Simulation summary

We ran rev-vdW-DF2//r2SCAN+rVV10 on the reaction O-H* + MoO2Cl2 → O-MoO2Cl* + HCl at a full inhibitor layer of (dimethylamino)trimethylsilane (bound by SiMe3(NMe2) + H* → SiC3H9* + C2H7N; 2.8 per nm²) on amorphous SiO2 with 4.1×10¹⁴ OH/cm² (surface cell area 1.45 nm²) (remark: not checked against measurements; one patch of a glass that a learned potential made; the slab has a lower form) and found that its transition-state energy (relative to the separated reactants) is 0.99 eV, its activation barrier (from the adsorbed state) is 1.36 eV, its reaction energy (from the separated reactants to the adsorbed products) is 0.32 eV and its reaction energy (from the separated reactants to the separated products) is 0.50 eV.